DFT results

monoclinic PdAu2F8 (P21/c, no. 14)
functional: r2SCAN
vibrational free energy F_vib at T = 50 K: 49 meV atom⁻¹
vibrational free energy F_vib at T = 100 K: 46 meV atom⁻¹
vibrational free energy F_vib at T = 200 K: 30 meV atom⁻¹
vibrational free energy F_vib at T = 298 K: 6 meV atom⁻¹
vibrational free energy F_vib at T = 600 K: -108 meV atom⁻¹
vibrational free energy F_vib at T = 1000 K: -316 meV atom⁻¹

Ba2IrO6 (P63mc)
functional: r2SCAN
vibrational free energy F_vib at T = 50 K: 55 meV atom⁻¹
vibrational free energy F_vib at T = 100 K: 51 meV atom⁻¹
vibrational free energy F_vib at T = 200 K: 36 meV atom⁻¹
vibrational free energy F_vib at T = 298 K: 13 meV atom⁻¹
vibrational free energy F_vib at T = 600 K: -97 meV atom⁻¹
vibrational free energy F_vib at T = 1000 K: -299 meV atom⁻¹